Simulation summary

ωB97M-V//ωB97X-D3(BJ) predicts that the gas-phase dissociative electron attachment e⁻ + nOctSH → CH3CH2CH2CH2CH2CH2CH2CH2S⁻ + H (parent molecule: 1-octanethiol) (remark: not checked against measurements) has a thermochemical threshold energy at 0 K of 1.70 eV.

r2SCAN+rVV10 predicts that the clean RuAl(110) surface after uptake of 23.9 O atoms/nm² (1.00 nm² supercell) (remark: a rebuilt layer, which a real surface needn't reach; r2SCAN+rVV10's magnetism here may be an artefact) has a number of broken back bonds in the cell of 96.

DFT-r2SCAN gives the C interstitial at SiO2/4H-SiC interfaces on the two polar faces (1.0 Å into the amorphous SiO2 from interface 1, the Si face, (0001), of 4H-SiC against SiO2, bonded to 1 H + 1 O + 1 Si at charge +2, bonded to 1 O + 3 Si at charge -2, Fermi level at the VBM of 4H-SiC, against graphite) (remark: one site in one model; includes a wider rearrangement of the stack; not checked against measurements) a formation energy (charge -1) of 6.73 eV.

rev-vdW-DF2//r2SCAN+rVV10 gives the reaction H(g) → H(surface) on H adsorbed on clean Al(111), coverage 14.5 nm⁻² (0.83 nm² supercell) (remark: r2SCAN+rVV10 missed its lab check; a rebuilt layer, which a real surface needn't reach) a mean reaction energy (from zero up to this coverage) of -2.36 eV.

DFT-r2SCAN gives Pca2₁ HfO2 with 6.25% C on the cation sites (0 GPa, Hf30C2O64 quasirandom supercell, single configuration, single domain, 1-axis on the long axis, 3-axis on the polarization vector as defined from cubic fluorite) (remark: not checked against measurements) an elastic constant C44 of 81 GPa, an elastic constant C55 of 76 GPa and an elastic constant C66 of 111 GPa.

DFT-r2SCAN gives Li on Mg's site next to a vacancy of O in MgO in Fm-3m (in its lowest form at each charge) (remark: not checked against measurements) a lowest principal value of the elastic dipole (positive if it expands the crystal) (charge -1, Fermi level at the valence band top) of 2.2 eV, a middle principal value of the elastic dipole (positive if it expands the crystal) (charge -1, Fermi level at the valence band top) of 2.5 eV and a highest principal value of the elastic dipole (positive if it expands the crystal) (charge -1, Fermi level at the valence band top) of 2.5 eV.

HSE06 on r2SCAN geometries predicts that the stacking fault (4,2) on (0001) in SiC in P63mc (4H polytype, Zhdanov numbers counted towards the Si face) has a step in an electron's potential energy across the fault (going towards the cation face) of -0.130 eV.

transition-state theory on optB88-vdW//r2SCAN+rVV10 predicts that the reaction [C6H5N]H* + SiH3(NiPr2) → [C6H5N]SiH3* + HNiPr2 (SiH3(NiPr2) = (diisopropylamino)silane) at a full inhibitor layer of aniline (bound by aniline → C6H6N* + ½ H2; 5.4 per nm²), less one molecule per cell, on clean (111) surface of copper (at a gas pressure of 10 Pa, in a 1.48 nm² simulation cell) (remark: not checked against measurements; a higher saddle may lie on the way; an unconfirmed saddle; other bonds change too; with estimated vibrations) has a Arrhenius activation energy of the reaction from the adsorbed state (250 °C) of 1.90 eV, a log10 of the rate constant of the reaction from the adsorbed state in s⁻¹ (250 °C) of -5.9, a log10 of the reverse rate constant in s⁻¹ (250 °C) of 8.9 and a log10 of the reaction probability per collision (250 °C) of -19.2.

r2SCAN+rVV10 predicts that a short-circuited Re(0001)/HfO2(001)/Re(0001) capacitor with a polar Pca2_1 film (8-cation-plane film, Re (hcp) strained to match, abrupt contacts, single-domain state, P vs. cubic fluorite) (remark: not checked against measurements) has a mean out-of-plane polar cation-anion offset in the bulk of 0.29 Å.

ωB97M-V//ωB97X-D3(BJ) predicts that gaseous Ru(C4H6)⁺ (cation of: (butadiene)ruthenium) has a ground-state spin multiplicity of 2.

ωB97X-D3(BJ) predicts that gaseous CrOCl (name: chlorooxochromium) has a zero-point energy of 0.099 eV.

harmonic transition-state theory on rev-vdW-DF2 gives the reaction NH3* → NH2* + H* on Ru(0001) precovered with 1.3 dmbd per nm² (1.59 nm² cell, dmbd: 2,3-dimethylbutadiene) (remark: this method missed its lab check on clean surfaces' barriers; any barrier to entering the layer is left out) a log10 of the reaction probability per collision from the gas (300 °C, if the layer doesn't block it) of -3.0.

r2SCAN + T-matrix and Boltzmann transport gives W in an interstitial position in c-Si (neutral defects at 1e20 cm⁻³) (remark: this method missed its lab check) a mean phonon-defect scattering rate (1 THz) of 1.3 ns⁻¹, a mean phonon-defect scattering rate (1.5 THz) of 8.9 ns⁻¹, a mean phonon-defect scattering rate (2 THz) of 42 ns⁻¹, a mean phonon-defect scattering rate (3 THz) of 290 ns⁻¹, a mean phonon-defect scattering rate (4 THz) of 230 ns⁻¹ and a mean phonon-defect scattering rate (6 THz) of 200 ns⁻¹.

HSE06 on r2SCAN+rVV10 geometries predicts that wurtzite ZnO with 4.17% Be on the cation sublattice (zero pressure, single Zn46Be2O48 SQS realization, lowest switching path found with all atoms free to move independently, 48 f.u.) (remark: not checked against measurements) has a switching barrier of 49.7 meV per formula unit.

DFT (LDA) gives hexagonal wurtzite ZnO with 6.25% oxygen deficiency in the form of uncompensated vacancies (fully relaxed Zn48O45 supercell) (remark: not checked against measurements) a longitudinal sound speed along c at open circuit of 6.18 km/s.

PBE0-D3(BJ)//ωB97X-D3(BJ) gives gaseous Ru(CO)5 (name: pentacarbonylruthenium) (remark: not checked against measurements) a vertical ionization energy of 8.60 eV, an adiabatic ionization energy of 7.63 eV, an adiabatic electron affinity of 0.81 eV and an anion vertical detachment energy of 2.08 eV.

r2SCAN on PBEsol geometries gives Ir randomly substituted for Si in iridium silicide (IrSi) in Pnma, No. 62 (c = 3.0/100 per lattice site, or 6% relative to Si sites only) (remark: a cell changed shape, which a film might not allow) a rough share of the projected density of states at the Fermi level (on Si) of 9 % and a rough share of the projected density of states at the Fermi level (on Ir) of 91 %.

one-shot HSE06 on r2SCAN+rVV10 orbitals and geometries gives a freestanding ZrO2 membrane with (001) faces and 8 cation layers, derived from the polar oIII polymorph (Pca2_1) (polarization along c, 1 F⁻ adsorbed on the positive surface and 1 O replaced by F on the negative surface per 27 Å² cell) (remark: not checked against measurements) a surface energy (mean of both faces, relative to the crystal and free HF and H2O at 0 K) of 0.95 J/m², an energy relative to the bulk monoclinic (P21/c) phase and free HF and H2O at 0 K of 260.3 meV per cation and an energy of the crystal that it was cut from relative to the bulk monoclinic (P21/c) phase of 62.4 meV per cation.

DFT-r2SCAN predicts that aluminum nitride (AlN) in P63mc, No. 186 (hexagonal wurtzite, hydrostatic expansion) has a volume change (at 0.8% mean linear strain) of 2.4 %, a volume change (at 2% mean linear strain) of 6.1 %, a volume change (at 4% mean linear strain) of 12.5 %, a volume change (at 6% mean linear strain) of 19.1 %, a volume change (at 8% mean linear strain) of 26.0 % and a volume change (at 10% mean linear strain) of 33.1 %.

DFT-r2SCAN gives interstitial Ru in wurtzite GaN in P63mc (net spin 1 μB at charge +1 and 0 μB at charge 0, in a metastable form at charge +1) (remark: one charge is never the lowest (negative U); the spin is unsure; such values missed their lab check) a relaxation energy (charge +1, from the geometry of charge 0) of 0.47 eV, a Huang Rhys factor (charge +1, from the geometry of charge 0) of 9.4, an effective phonon energy (charge +1, along the +1/0 configuration coordinate) of 41 meV, a relaxation energy (charge 0, from the geometry of charge +1) of 0.48 eV, a Huang Rhys factor (charge 0, from the geometry of charge +1) of 9.4 and an effective phonon energy (charge 0, along the +1/0 configuration coordinate) of 44 meV.

HSE06 on r2SCAN+rVV10 geometries gives monoclinic (P21/c) Hf0.5Zr0.5O2 with Ce on 6.25% of the cation sites (clamped to the polar phase's (111) plane at +2% biaxial strain, in its own lowest orientation, one quasi-random Hf15Zr15Ce2O64 cell) (remark: not checked against measurements) a calculated band gap (counting any defect levels) of 4.23 eV.

r2SCAN+rVV10 predicts that an inhibitor layer of butanoic acid (bound by nPrCOOH + OH* → C4H7O2* + H2O) on amorphous HfO2 with 6.7 OH per nm² (1.19 nm² cell) (remark: this method missed its lab check on layers' densities and losses; one patch of a glass that a learned potential made) has a reaction energy per added molecule (from 0 to 0.8 per nm²) of -0.64 eV, a reaction energy per added molecule (from 0.8 to 1.7 per nm²) of -0.70 eV, a reaction energy per added molecule (from 1.7 to 2.5 per nm²) of -0.97 eV, a reaction energy per added molecule (from 2.5 to 3.3 per nm²) of -1.17 eV, a reaction energy per added molecule (from 3.3 to 4.2 per nm²) of -0.37 eV and a reaction energy per added molecule (from 4.2 to 5 per nm²) of -0.16 eV.

RPBE//rev-vdW-DF2 gives the reaction Al(CH3)2(Cp)* → Al(CH3)(Cp)* + CH3* on Al-terminated γ-TiAl(110) (remark: the saddle has no imaginary mode on a rigid slab; the top lies below the separated reactants or products) an energy of the transition state relative to the gas-phase reactant of 0.11 eV.

PBE0-D3(BJ)//ωB97X-D3(BJ) gives the gas-phase ligand-exchange reaction B(CH3)3 + BH3 → BH(CH3)2 + BH2CH3 (remark: not checked against measurements) a reaction enthalpy at 298 K of -5.7 kJ/mol.